{"compound": "monoclinic Co₂Hf₃Si₄", "space_group": "C2/m", "system": "(110) facet, 3.6 Å film", "method": "HSE", "remark": "doubtful: it includes the strain energy of another functional's geometry", "surface energy [J/m²]": 2.1}
{"compound": "rhombohedral ordered In₀.₂₅Al₀.₇₅P₀.₇₅Sb₀.₂₅", "space_group": "R3m", "system": "Mg replacing Al (MgAl) (next to 4 P), 1 in 12", "method": "SevenNet-l3i5 (machine-learned potential)", "ΔE_sub [eV]": 0.1}
{"compound": "tetragonal Zr₂TiPd₄Sb₄", "space_group": "I4̄2m", "method": "PET-MAD-S 1.6 (machine-learned potential)", "second-order elastic constant C44 [GPa]": 43.42, "maximum zone-centre phonon frequency ω_max of the modelled cell [cm-1]": 222.0, "Zr₃Pd₄Sb₄–Ti₃Pd₄Sb₄ mixing energy (I4̄2m endmembers as reference) [meV atom⁻¹]": 3.664, "Poisson's ratio ν_H in the Hill approximation": 0.340, "polycrystalline longitudinal sound velocity [km/s]": 4.455, "aggregate shear-wave velocity V_S [km/s]": 2.193}
{"compound": "tetragonal ScTa₄Fe₅", "space_group": "P4/mmm", "system": "(110) facet, 6.4 Å film", "method": "r²SCAN", "remark": "doubtful", "vacuum work function [eV]": 4.5}
{"compound": "tetragonal Zr₄ZnGa", "space_group": "P4/mcc", "system": "(101) facet, 8.2 Å film", "method": "r²SCAN", "surface energy [J/m²]": 1.7}
{"compound": "Nb2C", "space_group": "Pnma", "method": "HSEsol+SOC", "density of states N(E) averaged over approximately E_F ± 0.4 eV [states/eV per atom]": 0.220}
{"compound": "monoclinic Mg₂Sn₂GeO₈", "space_group": "C2/m", "system": "Ga replacing Sn (GaSn), 1 in 4", "method": "PBEsol+SOC", "net spin magnetisation per cell [μ_B]": 0.999, "largest local magnetic moment (spin contribution) [μ_B]": 0.395, "maximum on-site orbital magnetic moment (absolute value) [μ_B]": 0.009}
{"compound": "cubic perovskite rubidium calcium hydride", "method": "GGA-PBEsol", "Poisson's ratio ν_H in the Hill approximation": 0.192, "polycrystalline longitudinal sound velocity [km/s]": 4.689, "aggregate shear-wave velocity V_S [km/s]": 2.894, "Debye temperature from elastic constants [K]": 363.6}
{"compound": "KPH", "space_group": "P1", "method": "GGA-PBEsol", "lattice parameter a [Å]": 4.886, "unit-cell edge length b [Å]": 5.683, "c lattice constant [Å]": 5.985, "density [g/cm3]": 1.644, "average nearest-neighbour interatomic distance [Å]": 1.855, "average distance between each P atom and its closest neighbour [Å]": 1.464}
{"compound": "tetragonal Ca₂AgZn₄Ge₃", "space_group": "P4̄m2", "system": "neutral Zn-on-Ca antisite defect (ZnCa), 30-atom cell", "method": "r2SCAN+D3(BJ)-ATM", "density of states N(E) averaged over approximately E_F ± 0.4 eV [states/eV per atom]": 0.235}
{"compound": "monoclinic CuSnBiTe₃", "space_group": "P2₁/m", "system": "(010) facet, 8.5 Å film", "method": "BEEF-vdW", "remark": "doubtful: it includes the strain energy of another functional's geometry", "surface energy [J/m²]": 0.2}
{"compound": "tetragonal ordered LiIn₀.₅Al₀.₅Se₂", "space_group": "I4̄2m", "system": "neutral Li vacancy defect (VLi), 40-atom cell, from the pure elements", "method": "HSE", "remark": "doubtful: it includes the strain energy of another functional's geometry", "formation energy E_f [eV]": 3.7}
{"compound": "orthorhombic ordered Mg₀.₅Cd₀.₅S", "space_group": "Pmmn", "method": "PET-OMat-S (machine-learned potential)", "volume per atom [Å³ per atom]": 19}
{"compound": "Zn2AgF5", "space_group": "Cmcm", "method": "GGA-PBEsol", "remark": "doubtful", "hole effective mass (harmonic mean over directions) [m_e]": 4.217}
{"compound": "CsCl-type TiCo", "system": "Lu replacing Ti (LuTi), 1 in 16", "method": "GGA-PBEsol", "density of states N(E) averaged over approximately E_F ± 0.4 eV [states/eV per atom]": 1.104, "spin polarization P close to the Fermi level [%]": 9.17, "largest local magnetic moment (spin contribution) [μ_B]": 0.747}
{"compound": "Heusler Co2MnGa", "space_group": "Fm-3m", "method": "HSE", "density of states N(E) averaged over approximately E_F ± 0.4 eV [states/eV per atom]": 0.314, "spin polarization P close to the Fermi level [%]": -20.64, "largest local magnetic moment (spin contribution) [μ_B]": 4.015, "observed": "ordered moment = 3 μB (L21, for Mn)"}